First-principles data

According to DFT-LDA, trigonal YMoSe3 in P3m1, #156 (ε_biax = +3.6% in the (0001) plane) has a theoretical energy band gap of 0.00 eV.

According to DFT-LDA, orthorhombic ScB2N3 in Cmcm, #63 (under an applied pressure of 4 GPa) has a theoretical energy band gap of 1.40 eV.

According to PET-MAD-S 1.6+D3(BJ) (machine-learned potential), rhombohedral ordered In0.5Al0.5GaO3 in R3, #146 has a volume per atom of 10.0 Å³/atom.

According to GGA-PBEsol, rhombohedral Ru2PtNiAl4 in R-3m, #166 has a formation energy from the elements of -0.76 eV atom⁻¹.

At the PET-OMat-S (machine-learned potential) level, tetragonal MnCoPd3Ni3 in P-4m2, #115 shows a Hill-averaged shear modulus GH of 69.40 GPa, a VRH-averaged elastic modulus E of 181.1 GPa, an elastic tensor component C11 of 206.3 GPa, an elastic tensor component C12 of 139.6 GPa, an elastic tensor component C13 of 121.0 GPa and an elastic tensor component C33 of 218.2 GPa.

At the GGA-PBEsol level, Y2SSe2 in P-6m2 shows a K0 of 60 GPa.

According to MACE-MPA-0 (machine-learned potential), monoclinic ordered Mg0.25Zn0.75S0.25Se0.75 in Pm, #6 (ε_biax = -1% in the (001) plane) has a volume per atom of 23.5 Å³/atom.

At the HSE06 hybrid DFT level, trigonal Ge2SbGaSe5 in P3m1, #156 shows a theoretical energy band gap of 0.42 eV.